Computed values

Within DFT (LDA), perovskite SrHfO3 with 2 Bi substituting for Sr and 1 Sr vacancy per 8 formula units (most favorable arrangement found, cell and ions relaxed, space group Pm, pseudo-cubic axes with a ≤ b ≤ c, monodomain fixed-strain response at 0 K) (remark: the same calculation in r2SCAN+rVV10 missed its lab check; the cell is polar, so this may be a frozen ferroelectric's response) is found to have a smallest eigenvalue of the static dielectric tensor of 28.2, an intermediate principal value of the static permittivity tensor of 35.3 and a largest principal zero-frequency dielectric constant of 40.9. Within DFT-PBEsol, rutile TiO2 codoped with 2 Ga_Ti and 1 Mo_Ti per 16 f.u. (lowest-energy configuration found, relaxed at zero stress, space group Cm, ideal rutile axes a ≤ b, single domain, clamped, 0 K) (remark: the same calculation in r2SCAN+rVV10 missed its lab check; functionals disagree on whether it's polar; the cell is polar, so this may be a frozen ferroelectric's response; undoped rutile TiO2 comes out much too soft) is found to have a smallest eigenvalue of the static dielectric tensor of 275, an intermediate principal value of the static permittivity tensor of 358 and a largest principal zero-frequency dielectric constant of 362. a (100)-oriented anatase TiO2/SiO2 superlattice (2 and 1 cation planes in turn, stress-free, space group P1, the ideal anatase cell's axes, single domain at 0 K and fixed strain) was studied in DFT (LDA) (remark: the same calculation in r2SCAN+rVV10 missed its lab check), where its smallest eigenvalue of the static dielectric tensor equals 20.1, its intermediate principal value of the static permittivity tensor equals 25.9 and its largest principal zero-frequency dielectric constant equals 32.4. rutile TiO2 with 2 Zn for Ti and 4 Sb for Ti in 12 formula units (lowest arrangement found, stress-free, space group Cmmm, the ideal rutile cell's axes a ≤ b, single domain at 0 K and fixed strain) was studied in DFT (LDA) (remark: the same calculation in r2SCAN+rVV10 missed its lab check; undoped rutile TiO2 comes out much too soft), where its smallest eigenvalue of the static dielectric tensor equals 19.2, its intermediate principal value of the static permittivity tensor equals 26.4 and its largest principal zero-frequency dielectric constant equals 36.8. Within DFT-PBEsol, a SrTiO3–SrZrO3 perovskite superlattice with (110) orientation (3:1 cation-plane layering, stress-free cell, P21 symmetry, pc axes with a ≤ b, single domain at 0 K under fixed strain) (remark: the same calculation in r2SCAN+rVV10 missed its lab check; the cell is polar, so this may be a frozen ferroelectric's response; omits the quantum motion that keeps real SrTiO3 non-polar) is found to have a smallest eigenvalue of the static dielectric tensor of 39.1, an intermediate principal value of the static permittivity tensor of 94.0 and a largest principal zero-frequency dielectric constant of 158. Within DFT-PBEsol, perovskite BaTiO3:Y,F (1 Y_Ti + 1 F_O per 8 f.u.) (minimum-energy configuration among those sampled, fully optimized, P1 symmetry, a ≤ b ≤ c in pseudocubic notation, monodomain, clamped-cell response at 0 K) (remark: the same calculation in r2SCAN+rVV10 missed its lab check; the cell is polar, so this may be a frozen ferroelectric's response) is found to have a smallest eigenvalue of the static dielectric tensor of 25.3. Within r2SCAN+rVV10 with PBEsol's Born charges and ε∞, Pb-doped rutile TiO2 with 1 Pb replacing Ti and 2 interstitial H per 16 formula units (lowest-energy configuration found, relaxed to zero stress, space group P1, ideal rutile axes with a ≤ b, single domain at 0 K and constant strain) (remark: this method missed its lab check; the rutile cell can't hold a distortion that may lower it; undoped rutile TiO2 comes out much too soft) is found to have a smallest eigenvalue of the static dielectric tensor of 107, an intermediate principal value of the static permittivity tensor of 115 and a largest principal zero-frequency dielectric constant of 169. a perovskite (SrHfO3)_8 cell with 1 O missing and In occupying 2 of the Hf positions (most favorable arrangement found, cell and ions relaxed, space group Pm, pseudo-cubic axes with a ≤ b ≤ c, monodomain fixed-strain response at 0 K) was studied in DFT (LDA) (remark: the same calculation in r2SCAN+rVV10 missed its lab check), where its smallest eigenvalue of the static dielectric tensor equals 21.1, its intermediate principal value of the static permittivity tensor equals 23.7 and its largest principal zero-frequency dielectric constant equals 25.8.